{"compound": "intermetallic MnPtGa", "space_group": "#194", "system": "under biaxial strain of -2.4% in the (0001) plane, other dimensions fixed", "method": "DFT-LDA", "density of states within about 0.2 eV of the Fermi energy [states/eV per atom]": 0.539, "spin polarization P close to the Fermi level [%]": -29.03, "maximum local spin moment [μ_B]": 2.841, "energy difference ΔE with respect to the unstrained lattice [meV per atom]": 27.73, "direction-averaged in-plane stress σ_ip (positive for tension) [GPa]": -14.12}
{"compound": "SnPbSTe", "space_group": "#25", "system": "+1.5% (001) biaxial strain", "method": "r²SCAN", "longest Pb–X distance (X = first-shell neighbor) [angstrom]": 3.206, "out-of-plane strain normal to (001) [%]": -1.242}